Calculated properties

WMoSe4 (Pmma), sheet, 1 layer; MACE-MPA-0+D3(BJ) (machine-learned potential); cleaving energy 0.49 J m⁻²
tolbachite (CuCl₂), free-standing 2D crystal, 3 layers; MACE-MPA-0+D3(BJ) (machine-learned potential); cleaving energy 0.19 J m⁻²